crystal & case & theory & remark & result \\
\hline
the gas-phase ligand exchange WF6 + In(CH3)3 → W(CH3)F5 + In(CH3)2F & - & transition-state theory with Eckart tunneling on r²SCAN-D4//ωB97X-D3(BJ) (ωB97X-V for some structures) & not checked against measurements & base-10 logarithm of the limiting high-pressure rate constant k_∞ in cm³ molecule⁻¹ s⁻¹ at 100 °C -21.5; base-10 logarithm of the limiting high-pressure rate constant k_∞ in cm³ molecule⁻¹ s⁻¹ at 200 °C -20.2; base-10 logarithm of the limiting high-pressure rate constant k_∞ in cm³ molecule⁻¹ s⁻¹ at 300 °C -19.3; base-10 logarithm of the limiting high-pressure rate constant k_∞ in cm³ molecule⁻¹ s⁻¹ at 400 °C -18.7 \\
gas-phase protolysis Pt(CH3)(NH2)(cod) + NH3 → Pt(NH2)2(cod) + CH4 & cod: 1,5-cyclooctadiene & transition-state theory with Eckart tunneling on ωB97M-V//ωB97X-D3(BJ) & this method missed its lab check on rates & base-10 logarithm of the limiting high-pressure rate constant k_∞ in cm³ molecule⁻¹ s⁻¹ at 100 °C -40.0; base-10 logarithm of the limiting high-pressure rate constant k_∞ in cm³ molecule⁻¹ s⁻¹ at 200 °C -34.8; base-10 logarithm of the limiting high-pressure rate constant k_∞ in cm³ molecule⁻¹ s⁻¹ at 300 °C -31.2; base-10 logarithm of the limiting high-pressure rate constant k_∞ in cm³ molecule⁻¹ s⁻¹ at 400 °C -28.6 \\
gas-phase protolysis Hf(N(CH3)2)4 + (CH3)2NNH2 → Hf(CH3N(CH3)NH)(N(CH3)2)3 + HN(CH3)2 & - & transition-state theory with Eckart tunneling on r²SCAN-D4//ωB97X-D3(BJ) & the same calculation in ωB97M-V missed its lab check on rates; overstated, as the saddle lies below the reactants & base-10 logarithm of the limiting high-pressure rate constant k_∞ in cm³ molecule⁻¹ s⁻¹ at 100 °C -13.7; base-10 logarithm of the limiting high-pressure rate constant k_∞ in cm³ molecule⁻¹ s⁻¹ at 200 °C -14.3; base-10 logarithm of the limiting high-pressure rate constant k_∞ in cm³ molecule⁻¹ s⁻¹ at 300 °C -14.6; base-10 logarithm of the limiting high-pressure rate constant k_∞ in cm³ molecule⁻¹ s⁻¹ at 400 °C -14.8 \\
the gas-phase reaction MoH2Cp2 + Si(OCH3)(OSiH3)3 → MoH(CH3O)Cp2 + SiH(OSiH3)3 & second reactant: a molecular model of a methoxy group; surface modeled: silica & transition-state theory with Eckart tunneling on PBE0-D3(BJ)//ωB97X-D3(BJ) & not checked against measurements & base-10 logarithm of the limiting high-pressure rate constant k_∞ in cm³ molecule⁻¹ s⁻¹ at 100 °C -42.5; base-10 logarithm of the limiting high-pressure rate constant k_∞ in cm³ molecule⁻¹ s⁻¹ at 200 °C -37.3; base-10 logarithm of the limiting high-pressure rate constant k_∞ in cm³ molecule⁻¹ s⁻¹ at 300 °C -33.8; base-10 logarithm of the limiting high-pressure rate constant k_∞ in cm³ molecule⁻¹ s⁻¹ at 400 °C -31.3 \\
vapor-phase protonolysis of Al(CH3CH(CH3)O)(CH3)2 with PH3, yielding Al(CH3)2(PH2) + CH3CH(CH3)OH & - & transition-state theory with Eckart tunneling on CCSD(T)//ωB97X-D3(BJ) & the same calculation in ωB97M-V missed its lab check on rates & base-10 logarithm of the limiting high-pressure rate constant k_∞ in cm³ molecule⁻¹ s⁻¹ at 100 °C -25.5; base-10 logarithm of the limiting high-pressure rate constant k_∞ in cm³ molecule⁻¹ s⁻¹ at 200 °C -23.0; base-10 logarithm of the limiting high-pressure rate constant k_∞ in cm³ molecule⁻¹ s⁻¹ at 300 °C -21.4; base-10 logarithm of the limiting high-pressure rate constant k_∞ in cm³ molecule⁻¹ s⁻¹ at 400 °C -20.2 \\
protolytic elimination of C2H6 from Ga(C2H5)(OH)2 + H2O to form Ga(OH)3 in the gas phase & - & transition-state theory with Eckart tunneling on ωB97M-V//ωB97X-D3(BJ) & this method missed its lab check on rates & base-10 logarithm of the limiting high-pressure rate constant k_∞ in cm³ molecule⁻¹ s⁻¹ at 100 °C -23.1; base-10 logarithm of the limiting high-pressure rate constant k_∞ in cm³ molecule⁻¹ s⁻¹ at 200 °C -21.1; base-10 logarithm of the limiting high-pressure rate constant k_∞ in cm³ molecule⁻¹ s⁻¹ at 300 °C -19.8; base-10 logarithm of the limiting high-pressure rate constant k_∞ in cm³ molecule⁻¹ s⁻¹ at 400 °C -18.8 \\
protolytic elimination of C2H6 from Ga(C2H5)(NH2)2 + NH3 to form Ga(NH2)3 in the gas phase & - & transition-state theory with Eckart tunneling on PBE0-D3(BJ)//ωB97X-D3(BJ) & the same calculation in ωB97M-V missed its lab check on rates & base-10 logarithm of the limiting high-pressure rate constant k_∞ in cm³ molecule⁻¹ s⁻¹ at 100 °C -26.6; base-10 logarithm of the limiting high-pressure rate constant k_∞ in cm³ molecule⁻¹ s⁻¹ at 200 °C -24.1; base-10 logarithm of the limiting high-pressure rate constant k_∞ in cm³ molecule⁻¹ s⁻¹ at 300 °C -22.3; base-10 logarithm of the limiting high-pressure rate constant k_∞ in cm³ molecule⁻¹ s⁻¹ at 400 °C -21.0 \\
gas-phase ligand exchange Ta(N(CH3)2)5 + SiH2Cl2 → TaH(N(CH3)2)4 + SiHCl2N(CH3)2 & - & transition-state theory with Eckart tunneling on PBE0-D3(BJ)//ωB97X-D3(BJ) & not checked against measurements; overstated, as the saddle lies below the reactants & base-10 logarithm of the limiting high-pressure rate constant k_∞ in cm³ molecule⁻¹ s⁻¹ at 100 °C -18.4; base-10 logarithm of the limiting high-pressure rate constant k_∞ in cm³ molecule⁻¹ s⁻¹ at 200 °C -18.3; base-10 logarithm of the limiting high-pressure rate constant k_∞ in cm³ molecule⁻¹ s⁻¹ at 300 °C -18.1; base-10 logarithm of the limiting high-pressure rate constant k_∞ in cm³ molecule⁻¹ s⁻¹ at 400 °C -18.0 \\
ligand-exchange channel leading from SiH(CH3)2(N(CH3)2) + BH3 to SiH2(CH3)(N(CH3)2) + BH2CH3 in the gas phase & - & transition-state theory with Eckart tunneling on PBE0-D3(BJ)//ωB97X-D3(BJ) & not checked against measurements; the pair may be trapped as a complex & base-10 logarithm of the limiting high-pressure rate constant k_∞ in cm³ molecule⁻¹ s⁻¹ at 100 °C -17.6; base-10 logarithm of the limiting high-pressure rate constant k_∞ in cm³ molecule⁻¹ s⁻¹ at 200 °C -16.9; base-10 logarithm of the limiting high-pressure rate constant k_∞ in cm³ molecule⁻¹ s⁻¹ at 300 °C -16.4; base-10 logarithm of the limiting high-pressure rate constant k_∞ in cm³ molecule⁻¹ s⁻¹ at 400 °C -16.1 \\
gas-phase protolysis Pt(CH3O)(CH3)(cod) + CH3OH → Pt(CH3O)2(cod) + CH4 & cod: 1,5-cyclooctadiene & transition-state theory with Eckart tunneling on ωB97M-V//ωB97X-D3(BJ) & this method missed its lab check on rates & base-10 logarithm of the limiting high-pressure rate constant k_∞ in cm³ molecule⁻¹ s⁻¹ at 100 °C -37.5; base-10 logarithm of the limiting high-pressure rate constant k_∞ in cm³ molecule⁻¹ s⁻¹ at 200 °C -32.9; base-10 logarithm of the limiting high-pressure rate constant k_∞ in cm³ molecule⁻¹ s⁻¹ at 300 °C -29.8; base-10 logarithm of the limiting high-pressure rate constant k_∞ in cm³ molecule⁻¹ s⁻¹ at 400 °C -27.6 \\
the gas-phase ligand exchange Co(CH2CHCH2)(CO)3 + BCl3 → CoCl(CO)3 + BCl2CH2CHCH2 & - & transition-state theory with Eckart tunneling on PBE0-D3(BJ)//ωB97X-D3(BJ) (ωB97X-V for some structures) & not checked against measurements; part of the path wasn't followed, so the barrier may be higher; needs a change of spin, so may be far slower & log10 k_HPL (singlet pathway, T = 100 °C, k in cm³/molecule/s) -25.7; log10 k_HPL (singlet pathway, T = 200 °C, k in cm³/molecule/s) -23.5; log10 k_HPL (singlet pathway, T = 300 °C, k in cm³/molecule/s) -22.1; log10 k_HPL (singlet pathway, T = 400 °C, k in cm³/molecule/s) -21.0 \\
gas-phase oxidative addition of CH3OH to IrH(CO)3 to form IrH2(CH3O)(CO)3 & - & transition-state theory with Eckart tunneling on CCSD(T)//ωB97X-D3(BJ) & the same calculation in ωB97M-V missed its lab check on rates; may be far slower at low pressure; its basis overbinds saddles with such heavy atoms, so the barrier is probably too low & base-10 logarithm of the limiting high-pressure rate constant k_∞ in cm³ molecule⁻¹ s⁻¹ at 100 °C -31.3; base-10 logarithm of the limiting high-pressure rate constant k_∞ in cm³ molecule⁻¹ s⁻¹ at 200 °C -27.9; base-10 logarithm of the limiting high-pressure rate constant k_∞ in cm³ molecule⁻¹ s⁻¹ at 300 °C -25.6; base-10 logarithm of the limiting high-pressure rate constant k_∞ in cm³ molecule⁻¹ s⁻¹ at 400 °C -23.9 \\
protolytic elimination of HCl from IrCl3 + H2O2 to form Ir(OOH)Cl2 in the gas phase & - & transition-state theory with Eckart tunneling on CCSD(T)//ωB97X-D3(BJ) & the same calculation in ωB97M-V missed its lab check on rates; overstated, as the saddle lies below the reactants; strong spin-orbit coupling is left out; its basis overbinds saddles with such heavy atoms, so the barrier is probably too low & base-10 logarithm of the limiting high-pressure rate constant k_∞ in cm³ molecule⁻¹ s⁻¹ at 100 °C -13.1; base-10 logarithm of the limiting high-pressure rate constant k_∞ in cm³ molecule⁻¹ s⁻¹ at 200 °C -13.3; base-10 logarithm of the limiting high-pressure rate constant k_∞ in cm³ molecule⁻¹ s⁻¹ at 300 °C -13.5; base-10 logarithm of the limiting high-pressure rate constant k_∞ in cm³ molecule⁻¹ s⁻¹ at 400 °C -13.5 \\
the gas-phase protolysis Al(CH3)3 + PH3 → Al(CH3)2(PH2) + CH4 & - & transition-state theory with Eckart tunneling on PBE0-D3(BJ)//ωB97X-D3(BJ) & the same calculation in ωB97M-V missed its lab check on rates & base-10 logarithm of the limiting high-pressure rate constant k_∞ in cm³ molecule⁻¹ s⁻¹ at 100 °C -22.3; base-10 logarithm of the limiting high-pressure rate constant k_∞ in cm³ molecule⁻¹ s⁻¹ at 200 °C -20.4; base-10 logarithm of the limiting high-pressure rate constant k_∞ in cm³ molecule⁻¹ s⁻¹ at 300 °C -19.1; base-10 logarithm of the limiting high-pressure rate constant k_∞ in cm³ molecule⁻¹ s⁻¹ at 400 °C -18.2 \\
protolytic ligand substitution of HfF4(g) with CH3CH(CH3)OH(g) that produces Hf(CH3CH(CH3)O)F3(g) and releases HF(g) & - & transition-state theory with Eckart tunneling on r²SCAN-D4//ωB97X-D3(BJ) & the same calculation in ωB97M-V missed its lab check on rates; overstated, as the saddle lies below the reactants & base-10 logarithm of the limiting high-pressure rate constant k_∞ in cm³ molecule⁻¹ s⁻¹ at 100 °C -14.2; base-10 logarithm of the limiting high-pressure rate constant k_∞ in cm³ molecule⁻¹ s⁻¹ at 200 °C -13.6; base-10 logarithm of the limiting high-pressure rate constant k_∞ in cm³ molecule⁻¹ s⁻¹ at 300 °C -13.7; base-10 logarithm of the limiting high-pressure rate constant k_∞ in cm³ molecule⁻¹ s⁻¹ at 400 °C -13.9 \\
oxidative addition of SiH2Cl2 to Rh(hfac)(CO)2 in the gas phase, giving RhH(SiHCl2)(hfac)(CO)2 & hfac: hexafluoroacetylacetonate & transition-state theory with Eckart tunneling on PW6B95-D3(BJ)//ωB97X-D3(BJ) & the same calculation in ωB97M-V missed its lab check on rates; may be far slower at low pressure & base-10 logarithm of the limiting high-pressure rate constant k_∞ in cm³ molecule⁻¹ s⁻¹ at 100 °C -22.7; base-10 logarithm of the limiting high-pressure rate constant k_∞ in cm³ molecule⁻¹ s⁻¹ at 200 °C -21.2; base-10 logarithm of the limiting high-pressure rate constant k_∞ in cm³ molecule⁻¹ s⁻¹ at 300 °C -20.1; base-10 logarithm of the limiting high-pressure rate constant k_∞ in cm³ molecule⁻¹ s⁻¹ at 400 °C -19.4 \\
ligand-exchange channel of the gas-phase MoF5 + SiH3N(CH3)2 reaction leading to Mo(N(CH3)2)F4 + SiH3F & - & transition-state theory with Eckart tunneling on PW6B95-D3(BJ)//ωB97X-D3(BJ) (ωB97X-V for some structures) & not checked against measurements; overstated, as the saddle lies below the reactants & base-10 logarithm of the limiting high-pressure rate constant k_∞ in cm³ molecule⁻¹ s⁻¹ at 100 °C -9.6; base-10 logarithm of the limiting high-pressure rate constant k_∞ in cm³ molecule⁻¹ s⁻¹ at 200 °C -10.2; base-10 logarithm of the limiting high-pressure rate constant k_∞ in cm³ molecule⁻¹ s⁻¹ at 300 °C -11.1; base-10 logarithm of the limiting high-pressure rate constant k_∞ in cm³ molecule⁻¹ s⁻¹ at 400 °C -11.8 \\
gas-phase reaction CoCp2 + Si(NH2)4 → Co(NH2)Cp + Si(NH2)3(cyclo[CHCHCHCHCH]) & second reactant: a molecular model of an amino group; surface modeled: silicon nitride & transition-state theory with Eckart tunneling on PW6B95-D3(BJ)//ωB97X-D3(BJ) & not checked against measurements; another of the model's groups binds in the highest saddle, which may lie too low; needs a change of spin, so may be far slower; a path in another spin may be far faster & base-10 logarithm of the bimolecular rate constant in cm³/(molecule·s) at 100 °C for the quartet pathway in the high-pressure limit -32.4; base-10 logarithm of the bimolecular rate constant in cm³/(molecule·s) at 200 °C for the quartet pathway in the high-pressure limit -28.7; base-10 logarithm of the bimolecular rate constant in cm³/(molecule·s) at 300 °C for the quartet pathway in the high-pressure limit -26.3; base-10 logarithm of the bimolecular rate constant in cm³/(molecule·s) at 400 °C for the quartet pathway in the high-pressure limit -24.6 \\
the gas-phase protolysis SiH2I2 + CH3C(O)OH → SiH2IOC(CH3)(O) + HI & - & transition-state theory with Eckart tunneling on CCSD(T)//ωB97X-D3(BJ) & the same calculation in ωB97M-V missed its lab check on rates; its basis overbinds saddles with such heavy atoms, so the barrier is probably too low & base-10 logarithm of the limiting high-pressure rate constant k_∞ in cm³ molecule⁻¹ s⁻¹ at 100 °C -22.8; base-10 logarithm of the limiting high-pressure rate constant k_∞ in cm³ molecule⁻¹ s⁻¹ at 200 °C -21.2; base-10 logarithm of the limiting high-pressure rate constant k_∞ in cm³ molecule⁻¹ s⁻¹ at 300 °C -20.1; base-10 logarithm of the limiting high-pressure rate constant k_∞ in cm³ molecule⁻¹ s⁻¹ at 400 °C -19.3 \\
protolytic elimination of HF from WF5I + HI to form WF4I2 in the gas phase & - & transition-state theory with Eckart tunneling on PBE0-D3(BJ)//ωB97X-D3(BJ) & the same calculation in ωB97M-V missed its lab check on rates; part of the path wasn't followed, so the barrier may be higher & base-10 logarithm of the limiting high-pressure rate constant k_∞ in cm³ molecule⁻¹ s⁻¹ at 100 °C -27.4; base-10 logarithm of the limiting high-pressure rate constant k_∞ in cm³ molecule⁻¹ s⁻¹ at 200 °C -24.5; base-10 logarithm of the limiting high-pressure rate constant k_∞ in cm³ molecule⁻¹ s⁻¹ at 300 °C -22.6; base-10 logarithm of the limiting high-pressure rate constant k_∞ in cm³ molecule⁻¹ s⁻¹ at 400 °C -21.2 \\
gas-phase abstraction Ru(MeCp)2 + H → Ru(cyclo[C(CH2)CHCHCHCH])(MeCp) + H2 & - & transition-state theory with Eckart tunneling on r²SCAN-D4//ωB97X-D3(BJ) & not checked against measurements & base-10 logarithm of the limiting high-pressure rate constant k_∞ in cm³ molecule⁻¹ s⁻¹ at 100 °C -10.5; base-10 logarithm of the limiting high-pressure rate constant k_∞ in cm³ molecule⁻¹ s⁻¹ at 200 °C -10.4; base-10 logarithm of the limiting high-pressure rate constant k_∞ in cm³ molecule⁻¹ s⁻¹ at 300 °C -10.3; base-10 logarithm of the limiting high-pressure rate constant k_∞ in cm³ molecule⁻¹ s⁻¹ at 400 °C -10.2 \\
gas-phase ligand exchange Ru(EtCp)(dmpd) + AlCl3 → Ru(EtCp)Cl + Al(dmpd)Cl2 & dmpd: 2,4-dimethylpentadienyl & transition-state theory with Eckart tunneling on ωB97M-V//ωB97X-D3(BJ) & not checked against measurements; in ωB97M-V at 300 °C it's limited by the products' separation, so only an upper bound; overstated, as the saddle lies below the reactants; the pair may be trapped as a complex & base-10 logarithm of the limiting high-pressure rate constant k_∞ in cm³ molecule⁻¹ s⁻¹ at 100 °C -30.8; base-10 logarithm of the limiting high-pressure rate constant k_∞ in cm³ molecule⁻¹ s⁻¹ at 200 °C -25.9; base-10 logarithm of the limiting high-pressure rate constant k_∞ in cm³ molecule⁻¹ s⁻¹ at 300 °C -22.7; base-10 logarithm of the limiting high-pressure rate constant k_∞ in cm³ molecule⁻¹ s⁻¹ at 400 °C -20.4 \\
the gas-phase ligand exchange WF6 + GeH4 → WHF5 + GeH3F & - & transition-state theory with Eckart tunneling on r²SCAN-D4//ωB97X-D3(BJ) & not checked against measurements & base-10 logarithm of the limiting high-pressure rate constant k_∞ in cm³ molecule⁻¹ s⁻¹ at 100 °C -32.2; base-10 logarithm of the limiting high-pressure rate constant k_∞ in cm³ molecule⁻¹ s⁻¹ at 200 °C -28.0; base-10 logarithm of the limiting high-pressure rate constant k_∞ in cm³ molecule⁻¹ s⁻¹ at 300 °C -25.3; base-10 logarithm of the limiting high-pressure rate constant k_∞ in cm³ molecule⁻¹ s⁻¹ at 400 °C -23.4 \\
gas-phase protolysis Pt(CH3)Cp(OH)2 + H2O → PtCp(OH)3 + CH4 & - & transition-state theory with Eckart tunneling on PBE0-D3(BJ)//ωB97X-D3(BJ) & the same calculation in ωB97M-V missed its lab check on rates & base-10 logarithm of the limiting high-pressure rate constant k_∞ in cm³ molecule⁻¹ s⁻¹ at 100 °C -40.2; base-10 logarithm of the limiting high-pressure rate constant k_∞ in cm³ molecule⁻¹ s⁻¹ at 200 °C -34.8; base-10 logarithm of the limiting high-pressure rate constant k_∞ in cm³ molecule⁻¹ s⁻¹ at 300 °C -31.2; base-10 logarithm of the limiting high-pressure rate constant k_∞ in cm³ molecule⁻¹ s⁻¹ at 400 °C -28.6 \\
ZrCl4 + SiF4 → ZrCl3F + SiClF3 (gas-phase ligand exchange) & - & transition-state theory with Eckart tunneling on PBE0-D3(BJ)//ωB97X-D3(BJ) & not checked against measurements; part of the path wasn't followed, so the barrier may be higher & base-10 logarithm of the limiting high-pressure rate constant k_∞ in cm³ molecule⁻¹ s⁻¹ at 100 °C -23.8; base-10 logarithm of the limiting high-pressure rate constant k_∞ in cm³ molecule⁻¹ s⁻¹ at 200 °C -21.7; base-10 logarithm of the limiting high-pressure rate constant k_∞ in cm³ molecule⁻¹ s⁻¹ at 300 °C -20.3; base-10 logarithm of the limiting high-pressure rate constant k_∞ in cm³ molecule⁻¹ s⁻¹ at 400 °C -19.3 \\
TaH2Cl3 + SiH4 → TaH3Cl2 + SiH3Cl (gas-phase ligand exchange) & - & transition-state theory with Eckart tunneling on r²SCAN-D4//ωB97X-D3(BJ) & not checked against measurements & base-10 logarithm of the limiting high-pressure rate constant k_∞ in cm³ molecule⁻¹ s⁻¹ at 100 °C -25.0; base-10 logarithm of the limiting high-pressure rate constant k_∞ in cm³ molecule⁻¹ s⁻¹ at 200 °C -22.5; base-10 logarithm of the limiting high-pressure rate constant k_∞ in cm³ molecule⁻¹ s⁻¹ at 300 °C -20.9; base-10 logarithm of the limiting high-pressure rate constant k_∞ in cm³ molecule⁻¹ s⁻¹ at 400 °C -19.7 \\
protolytic ligand substitution of ReF6(g) with HN(CH3)2(g) that produces Re(N(CH3)2)F5(g) and releases HF(g) & - & transition-state theory with Eckart tunneling on r²SCAN-D4//ωB97X-D3(BJ) & the same calculation in ωB97M-V missed its lab check on rates; strong spin-orbit coupling is left out & base-10 logarithm of the limiting high-pressure rate constant k_∞ in cm³ molecule⁻¹ s⁻¹ at 100 °C -18.6; base-10 logarithm of the limiting high-pressure rate constant k_∞ in cm³ molecule⁻¹ s⁻¹ at 200 °C -17.9; base-10 logarithm of the limiting high-pressure rate constant k_∞ in cm³ molecule⁻¹ s⁻¹ at 300 °C -17.4; base-10 logarithm of the limiting high-pressure rate constant k_∞ in cm³ molecule⁻¹ s⁻¹ at 400 °C -17.0 \\
the gas-phase silylation Mo(CH2CHCH2)4 + Si2H6 → Mo(CH2CHCH2)3(SiH3) + SiH3CH2CHCH2 & - & transition-state theory with Eckart tunneling on ωB97M-V//ωB97X-D3(BJ) & not checked against measurements; part of the path wasn't followed, so the barrier may be higher & base-10 logarithm of the limiting high-pressure rate constant k_∞ in cm³ molecule⁻¹ s⁻¹ at 100 °C -41.6; base-10 logarithm of the limiting high-pressure rate constant k_∞ in cm³ molecule⁻¹ s⁻¹ at 200 °C -35.9; base-10 logarithm of the limiting high-pressure rate constant k_∞ in cm³ molecule⁻¹ s⁻¹ at 300 °C -32.3; base-10 logarithm of the limiting high-pressure rate constant k_∞ in cm³ molecule⁻¹ s⁻¹ at 400 °C -29.6 \\
gas-phase protolysis WH2Cp2 + PH3 → WH2(PH2)Cp + CpH & - & transition-state theory with Eckart tunneling on ωB97M-V//ωB97X-D3(BJ) & this method missed its lab check on rates & base-10 logarithm of the limiting high-pressure rate constant k_∞ in cm³ molecule⁻¹ s⁻¹ at 100 °C -40.8; base-10 logarithm of the limiting high-pressure rate constant k_∞ in cm³ molecule⁻¹ s⁻¹ at 200 °C -35.0; base-10 logarithm of the limiting high-pressure rate constant k_∞ in cm³ molecule⁻¹ s⁻¹ at 300 °C -31.2; base-10 logarithm of the limiting high-pressure rate constant k_∞ in cm³ molecule⁻¹ s⁻¹ at 400 °C -28.5 \\
SiF4(g) + Si(CH3)3(N(CH3)2)(g) → SiF3N(CH3)2(g) + SiF(CH3)3(g) & - & transition-state theory with Eckart tunneling on ωB97M-V//ωB97X-D3(BJ) & not checked against measurements & base-10 logarithm of the limiting high-pressure rate constant k_∞ in cm³ molecule⁻¹ s⁻¹ at 100 °C -24.4; base-10 logarithm of the limiting high-pressure rate constant k_∞ in cm³ molecule⁻¹ s⁻¹ at 200 °C -22.6; base-10 logarithm of the limiting high-pressure rate constant k_∞ in cm³ molecule⁻¹ s⁻¹ at 300 °C -21.4; base-10 logarithm of the limiting high-pressure rate constant k_∞ in cm³ molecule⁻¹ s⁻¹ at 400 °C -20.6 \\
protolytic ligand substitution of TiBr4(g) with CH3C(O)OH(g) that produces Ti(CH3C(O)O)Br3(g) and releases HBr(g) & - & transition-state theory with Eckart tunneling on ωB97M-V//ωB97X-D3(BJ) & this method missed its lab check on rates & base-10 logarithm of the limiting high-pressure rate constant k_∞ in cm³ molecule⁻¹ s⁻¹ at 100 °C -15.4; base-10 logarithm of the limiting high-pressure rate constant k_∞ in cm³ molecule⁻¹ s⁻¹ at 200 °C -15.1; base-10 logarithm of the limiting high-pressure rate constant k_∞ in cm³ molecule⁻¹ s⁻¹ at 300 °C -14.9; base-10 logarithm of the limiting high-pressure rate constant k_∞ in cm³ molecule⁻¹ s⁻¹ at 400 °C -14.7 \\
protolytic elimination of H2 from SiHCl2F + HF to form SiCl2F2 in the gas phase & - & transition-state theory with Eckart tunneling on r²SCAN-D4//ωB97X-D3(BJ) & the same calculation in ωB97M-V missed its lab check on rates & base-10 logarithm of the limiting high-pressure rate constant k_∞ in cm³ molecule⁻¹ s⁻¹ at 100 °C -29.1; base-10 logarithm of the limiting high-pressure rate constant k_∞ in cm³ molecule⁻¹ s⁻¹ at 200 °C -25.8; base-10 logarithm of the limiting high-pressure rate constant k_∞ in cm³ molecule⁻¹ s⁻¹ at 300 °C -23.6; base-10 logarithm of the limiting high-pressure rate constant k_∞ in cm³ molecule⁻¹ s⁻¹ at 400 °C -22.1 \\